## Ru (elemental ruthenium) (space group P63/mmc, no. 194), pair of substitutional manganese atoms on the Ru sublattice, 96-site supercell, 5.05 Å apart, on lattice sites 5.06 Å apart, sharing 1 host neighbour, antiparallel moments
r2SCAN results
remark: this method missed its lab check on indium's pairs in Cu and Ag; the functionals find different magnetic states; this functional magnetizes the host in some of these cells, perhaps spuriously
binding energy (positive if they attract): 0.053 eV

## Sr single atom + V_S(top) + V_S(bottom), nearest pair, in free-standing 1T-PtS2 monolayer
r2SCAN+rVV10 results
remark: this method missed its lab check; the empty opening is metastable
binding energy (at its deepest site, against the free atom, positive if bound): 5.33 eV
energy relative to the free atom (at the transition state for passing through): -2.82 eV
energy relative to bulk Sr (at its deepest site): -3.35 eV
energy relative to bulk Sr (at the transition state for passing through): -0.84 eV
energy relative to an adatom on the pristine sheet (at its deepest site): -2.29 eV
energy relative to an adatom on the pristine sheet (at the transition state for passing through): 0.22 eV

## Ca single atom + V_S(top) + V_S(bottom), nearest pair, in free-standing 1T-TiS2 monolayer
HSE06+rVV10 on r2SCAN+rVV10 geometries results
remark: the same calculation in r2SCAN+rVV10 missed its lab check; includes a lasting relaxation of the sheet; the empty opening is metastable
binding energy (at its deepest site, against the free atom, positive if bound): 4.42 eV
energy relative to an adatom on the pristine sheet (at its deepest site): -0.06 eV

## Cs single atom + V_S(top) + V_S(bottom), nearest pair, in free-standing 1T-ZrS2 monolayer
RPBE on r2SCAN+rVV10 geometries results
remark: the same calculation in r2SCAN+rVV10 missed its lab check; the empty opening is metastable
binding energy (at its deepest site, against the free atom, positive if bound): 2.32 eV
energy relative to the free atom (at the transition state for passing through): 0.68 eV
energy relative to an adatom on the pristine sheet (at its deepest site): 0.35 eV
energy relative to an adatom on the pristine sheet (at the transition state for passing through): 3.35 eV

## Mo (molybdenum) (space group Im-3m, no. 229), Si_Mo + C_i defect complex, 108-site supercell, pair distance 2.40 Å, no shared host neighbors, C coordinated to 5 Mo
RPBE on rescaled r2SCAN geometries results
remark: not checked against measurements; the interaction reaches far, so further shells and periodic images may matter
binding energy (positive if they attract): -0.695 eV

## one B guest atom on free-standing monolayer h-BN containing a four-atom pore (one N site and its three neighbours) with 6 rim O substituents
r2SCAN+rVV10 results
remark: barely checked against measurements
binding energy (at its deepest site, against the free atom, positive if bound): 2.51 eV
energy relative to an adatom on the pristine sheet (at its deepest site): -1.87 eV

## Al (aluminium) (space group Fm-3m, no. 225), pair of substitutional Cu and Ti atoms on the Al sublattice, separated by 4.03 Å, their lattice sites by 3.99 Å, 4 host atoms adjacent to both, 108-site supercell
RPBE on rescaled r2SCAN geometries results
remark: the same calculation in r2SCAN missed its lab check on indium's pairs in Cu and Ag; may not be converged with the k-mesh
binding energy (positive if they attract): 0.009 eV

## one Pb atom on free-standing monolayer h-BN with a 21.8° tilt boundary of pentagons and heptagons, with N-N bonds
HSE06+rVV10 on r2SCAN+rVV10 geometries results
remark: the same calculation in r2SCAN+rVV10 missed its lab check
binding energy (at its deepest site, against the free atom, positive if bound): 1.08 eV
energy relative to the free atom (at the transition state for passing through): 4.24 eV
energy relative to an adatom on the pristine sheet (at its deepest site): -0.58 eV
energy relative to an adatom on the pristine sheet (at the transition state for passing through): 4.74 eV

## Nb single atom + 2 V_Se2 (adjacent columns) in free-standing 1H-WSe2 monolayer
r2SCAN+rVV10 results
remark: this method missed its lab check
binding energy (at its deepest site, against the free atom, positive if bound): 6.13 eV
energy relative to the free atom (at the transition state for passing through): -4.79 eV
energy relative to bulk Nb (at its deepest site): 0.63 eV
energy relative to bulk Nb (at the transition state for passing through): 1.97 eV
energy relative to an adatom on the pristine sheet (at its deepest site): -4.43 eV
energy relative to an adatom on the pristine sheet (at the transition state for passing through): -3.09 eV

## single rhenium adatom on suspended monolayer PtS2 (1T polytype) without defects
RPBE on r2SCAN+rVV10 geometries results
remark: the same calculation in r2SCAN+rVV10 missed its lab check; may not be converged; at its deepest site the atom has taken the place of one Pt, which it pushed off
binding energy (at its deepest site, against the free atom, positive if bound): 4.32 eV

## RuAl (ruthenium monoaluminide) (space group Pm-3m, no. 221), pair of substitutional titanium atoms on the Al sublattice, CsCl-type structure, 108-site supercell, pair separation 4.24 Å, lattice-site separation 4.22 Å, 2 shared host neighbors
PBEsol on rescaled r2SCAN geometries results
remark: not checked against measurements
binding energy (positive if they attract): -0.031 eV

## Ir (iridium) (space group Fm-3m, no. 225), Mn_Ir + C_i defect complex, supercell size: 108 sites
PBEsol on rescaled r2SCAN geometries results
remark: not checked against measurements; the functionals find different magnetic states
binding energy (of the most stable configuration found, positive if they attract): 0.380 eV